When the (010) surface of CrTiZrN3 [Imm2] (4.4 Å film) is calculated with GGA-PBE, the surface energy σ is 1.05 J/m2.
When a (100) slab of orthorhombic InSb (indium(III) antimonide) [Imm2] (14.0 Å thick layer) is calculated with GGA-PBEsol, the surface energy σ is 0.45 J/m2.
When the (110) surface of SrZn2N2 [P2/m] (7.6 Å film) is calculated with vdW-DF (remark: doubtful: it includes the strain energy of another functional's geometry), the surface energy σ is 0.46 J/m2.
We ran GGA-PBEsol on a (110) slab of cubic PbLi₂Sn [Fm-3m] (9.9 Å thick layer) and found that its surface energy σ is 0.53 J/m2.
When a (100) slab of monoclinic Ag₂AlGaAs₂I₂ [C2] (6.1 Å thick layer) is calculated with GGA-PBEsol, the surface energy σ is 0.29 J/m2.
We ran rigid-ion Morse (force field) on a (110) slab of B3 magnesia (9.8 Å thick layer) and found that its surface energy σ is 1.28 J/m2. Experimentally, MgO (Fm-3m) has a mean surface energy of 0.957 J/m² (surface free energy, from surface enthalpy and entropy, powder heat capacity calorimetry).
When a (0001) slab of hexagonal ZrTi₃ [P6₃/mmc] (7.0 Å thick layer) is calculated with rev-vdW-DF2 (remark: doubtful: it includes the strain energy of another functional's geometry), the surface energy σ is 2.04 J/m2.
We ran GGA-PBEsol on the (010) surface of Mg4CdO5 [Immm] (8.7 Å film) and found that its surface energy σ is 0.81 J/m2.
When a (001) slab of monoclinic Ga₂PAs [C2/m] (13.6 Å thick layer) is calculated with SCAN (remark: doubtful: it includes the strain energy of another functional's geometry), the surface energy σ is 1.17 J/m2.
We ran GGA-PBE on a (0001) slab of hexagonal close-packed metallic lead (14.6 Å thick layer) (remark: doubtful: it includes the strain energy of another functional's geometry) and found that its surface energy σ is 0.37 J/m2. Experimentally, Pb (fcc, Fm-3m) has a mean surface energy of 0.56 J/m².
When a (110) slab of tetrataenite (NiFe) (10.5 Å thick layer) is calculated with GGA-PBEsol, the surface energy σ is 2.75 J/m2.
When a (11-20) slab of rhombohedral MgZn₃O₄ [R3m] (4.8 Å thick layer) is calculated with LDA (remark: doubtful: it includes the strain energy of another functional's geometry), the surface energy σ is 1.34 J/m2.